Simulation summary

Compound, Space group, Case, Theory, Defect formation energy [eV]
alpha-Si3N4, "P31c, #159", "neutral N self-interstitial (N(i)), N-rich environment, 28 atoms per supercell", PBEsol, 4.8
ZrNbN2, P-6m2, "neutral Zr-on-Nb antisite, 36-atom cell, from the pure elements", PBE, -1.1